Calculations on the (10-10) surface of Ba2Al (P-62m) (15.2 Å film) with DFT-PBEsol yield a surface formation energy of 0.44 J/m².

Calculations on the (100) surface of CaLa2ThN4 (I4/mmm) (12.8 Å film) with PET-OMat-S (machine-learned potential) yield a surface formation energy of 0.65 J/m².

With DFT-HSE06, we obtain for a (101̄1)-oriented surface of BaBi₂O₆ (P3̄1m) (14.8-Å-thick slab) a surface formation energy of 0.64 J/m².

Calculations on the (001) surface of WPt3 (Pmmn) (9.7 Å film) with AM05 (remark: doubtful: it includes the strain energy of another functional's geometry) yield a surface formation energy of 2.31 J/m².